DFT results

Q: What does SevenNet-l3i5 (machine-learned potential) give for La₃CoSn (space group Pm3̄m, cubic) (+1.6% biaxial strain parallel to (111))?
A: The lowest Γ-point phonon frequency excluding acoustic modes (imaginary reported as negative) is 35.87 cm⁻¹.